Simulation summary

| formula | space group | case | theory | remark | result |
|---|---|---|---|---|---|
| a-Al₂O₃ on a-InGaZnO₄ | - | added O atom (bonded to 1 O at 1.30 Å and 1 Ga at 1.96 Å with an angle of 104°; 5.5 Å into the amorphous InGaZnO4 from the interface) at interstitial O (charge +1; spin moment 1 μB; 5.5 Å into the amorphous InGaZnO4 from the interface) in a stack | HSE | one small model of the interface; includes a wider rearrangement of the stack | ground-state intrinsic atomic orbital charge q_IAO of O -0.20 e |
| hexagonal La₂O₃ | P3̄m1, no. 164 | Hf at the La position neighboring Hf at the La position, charge -1, spin 1/2, about C1 symmetry, nucleus: Hf with 5 O at 2.05 to 2.16 Å, part of the defect, 7.63 Å from the atom with the most spin | PBEsol on HSE06 geometries | this charge is never the stable one; the cell is far too small for this state | site spin magnetisation (Voronoi-cell integration) 0.003 electrons |
| hydroxylated α-Al2O3(0001), with 15.3 bridging OH per nm² | - | adsorbed product of the step O-H* + NiCp2 → O-Ni(C5H5)* + CpH, coverage 0.73 per nm² | r²SCAN on r²SCAN+rVV10 geometries | the product may have lower forms | ΔE_vac relative to the adsorbate-free surface 0.55 eV |
| clean GaN(101̄0) | - | band of the Mo-O stretch of O bonded to Ga and Mo (one mode per cell) at the reacting site after the step MoO2Cl2 → MoO2Cl* + Cl*, 1.0 nm² surface cell | GGA-PBEsol | not checked against measurements; the product may have lower forms | out-of-plane IR intensity per cell 1.4 km/mol |
| Ge(100)-p(2×2) (clean, buckled dimers) | - | band of the skeletal bend at N bonded to two C and Ge (mixed with the skeletal bend at Ge bonded to three Ge and N; one mode per cell) at the reacting site after the step Hf(NEtMe)4 → Hf(NEtMe)3* + NEtMe*, 1.3 nm² surface cell | r²SCAN+rVV10 | the product may have lower forms | harmonic frequency 409 cm-1; harmonic wavenumber with deuterium substituted for hydrogen 364 cm-1 |
| zinc-blende GaAs | F-43m | Sn on As's site, net spin 1 μB at charge 0 and 0 μB at charge -1 | r²SCAN | depends on the cell's size; from an extrapolated curve; such barriers missed their lab check, and real ones can be far lower | classical electron-capture energy barrier from the crossing of the configuration-coordinate curves, initial charge 0 0.66 eV; hole capture barrier E_b (classical, CCD, initial charge state q = -1) 0.05 eV |
| the reaction Ru(chd)(CO)3(g) + 3 H2O(g) → Ru(s) + C6H6(g) + 3 CO2(g) + 4 H2(g) | - | chd: 1,3-cyclohexadiene | optB88-vdW//rev-vdW-DF2 | this method missed its lab check, putting depositions too far uphill | reaction energy (electronic) 0.20 eV; Gibbs free energy change at 200 °C for gaseous reactants and products each at 1 bar -2.61 eV; Gibbs free energy change at 300 °C for gaseous reactants and products each at 1 bar -3.04 eV; Gibbs free energy change at 400 °C for gaseous reactants and products each at 1 bar -3.48 eV |
| amorphous InGaZnO4 of low density (5.24 g/cm³) | - | Zn atom (neighbours O at 1.95, 1.99 and 2.03 Å; H at 1.65 Å; nearest metal Ga at 2.74 Å; 1.65 Å from the defect) at an O vacancy with one H 2.1 Å away (charge -1; as H on metal; the missing O was bonded to 2 Ga and 1 Zn; the metals nearest to the vacant site are Ga at 1.4 Å, Ga at 1.4 Å, Zn at 1.9 Å, Ga at 3.8 Å and In at 3.8 Å) | HSE06 ΔSCF on r²SCAN geometries | not checked against measurements; a learned potential made the glass; metals trap two of the electrons, and in HSE06 such forms are almost never as stable as charge +1; without the cell's charged background, about 0.2 eV higher per unit of positive charge | Zn 2p core-level binding energy shift relative to the Zn average in the defect-free film -0.04 eV |
| dimerized 2×1 (100) surface of Si₀.₅Ge₀.₅ with one hydrogen atom chemisorbed on each dimer atom | - | band of the antisymmetric N-C stretch of CH3 bonded to N (3 modes per cell) at the reacting site after the step Si-H* + Hf(NMe2)4 → Si-Hf(NMe2)3* + HNMe2, 1.2 nm² surface cell | GGA-PBEsol | not checked against measurements; one random arrangement of the alloy; the product may have lower forms; rough, from few k-points | total in-plane IR intensity per cell (both components added) 100 km/mol |
| pre-reactive complex for the protonolysis reaction W(OH)₃F₃ + H₂O → W(OH)₄F₂ + HF in the gas phase | - | total electron spin 0 | PBE0-D3(BJ)//ωB97X-D3(BJ) | not checked against measurements | relative enthalpy ΔH at 298 K (isolated reactants taken as zero) -42.1 kJ/mol |
| the gas-phase protolysis ZrHF3 + H2 → ZrH2F2 + HF | - | - | ωB97M-V//ωB97X-D3(BJ) | this method missed its lab check on transition metals' reaction enthalpies | enthalpy of reaction at 298 K 219.4 kJ/mol; ΔG_r at 1 bar and 100 °C 210.6 kJ/mol; ΔG_r at 1 bar and 200 °C 208.3 kJ/mol; ΔG_r at 1 bar and 300 °C 206.3 kJ/mol; ΔG_r at 1 bar and 400 °C 204.2 kJ/mol |
| near-interface Cu_In plus H in an a-HfO₂/a-In₂O₃ stack | - | at a depth of 3.2 Å in amorphous In₂O₃ from interface 1 | HSE | one site in one model; a metastable level; the glass itself may hold the carrier; includes a wider rearrangement of the stack; involves a charge at which the stack's own anions bond to each other; its depth differs with its charge; not checked against measurements | thermodynamic transition level ε(+3/+2) relative to the valence band maximum of amorphous In₂O₃ 1.54 eV |
| HfO₂(001) (monoclinic, clean surface) | - | C atom (bonded to 3 H and Si; one of 3 alike) of intact adsorbed SiMe4, surface coverage 0.95 nm⁻² | HSE06 ΔSCF on r²SCAN+rVV10 geometries | its lab check passed, but had no case like this; the surface is metastable, as it has a lower form | binding energy E_b of the carbon 1s level with respect to the vacuum level of the surface without adsorbates (calibrated to one measured line) 289.70 eV |
| an N vacancy with added Cl near the interface of SiO2 on GaN(1-100) | - | 0.5 Å into the GaN from interface 1 | TASK | one site in one model; includes a wider rearrangement of the stack; its depth differs with its charge; the same calculation in HSE06 missed its lab check | trap energy E_T − E_V for the +2/0 transition, with respect to the GaN valence band 1.77 eV |
| monolayer WSe2 | - | etch step Cl2(g) → Cl (held as an anion, near the surface but with no covalent bond to it) + Cl (on 1 Se) (Cl2 breaking its Cl-Cl bond), 1.51 nm² cell | r²SCAN+rVV10 | so low a frequency is only rough | lower bound on the magnitude of the TS imaginary frequency 84 cm-1 |
| gaseous Hf(NH2)2F2 | - | - | ωB97X-D3(BJ) | - | μ 2.69 D |